H interstitial in 3:1:2 (In:W:Zn) amorphous In-W-Zn oxide was studied in r²SCAN (remark: a learned potential made the glass; not checked against measurements), where its standard deviation over sites of the energy as a hydroxyl beside two trapped electrons less that as a hydride (charge -1) equals 0.39 eV. H interstitial in 3:1:2 (In:Mg:Zn) amorphous In-Mg-Zn oxide was studied in DD-PBE0 (remark: a learned potential made the glass; not checked against measurements; some of its traps are shallow in r2SCAN, and may ionise in a larger cell), where its standard deviation over sites of the energy as a hydroxyl beside two trapped electrons less that as a hydride (charge -1) equals 0.43 eV. Within HISS, interstitial H in amorphous In-Al-Zn oxide (In:Al:Zn = 3:1:2) (remark: a learned potential made the glass; not checked against measurements; some of its traps are shallow in r2SCAN, and may ionise in a larger cell) is found to have a standard deviation over sites of the energy as a hydroxyl beside two trapped electrons less that as a hydride (charge -1) of 0.37 eV. interstitial H in amorphous In-Al oxide (In:Al = 2:1) was studied in HISS (remark: a learned potential made the glass; not checked against measurements; some of its traps are shallow in r2SCAN, and may ionise in a larger cell), where its standard deviation over sites of the energy as a hydroxyl beside two trapped electrons less that as a hydride (charge -1) equals 0.59 eV. Within HSE06, H interstitial in 1:1:1 (In:Sn:Zn) amorphous In-Sn-Zn oxide (remark: a learned potential made the glass; not checked against measurements; some of its traps are shallow in r2SCAN, and may ionise in a larger cell) is found to have a standard deviation over sites of the energy as a hydroxyl beside two trapped electrons less that as a hydride (charge -1) of 0.73 eV.